Calculated properties

When Ca2BeGe2O7 [P-42_1m, No. 113] is calculated with r²SCAN (remark: without LO-TO splitting), the top zone-centre optical mode is 885 cm⁻¹.
We ran r²SCAN on RuSbO4 [I4_1md, No. 109] and found that its NN Ru–O separation is 2.00 angstrom and its NN Sb–O separation is 2.00 angstrom.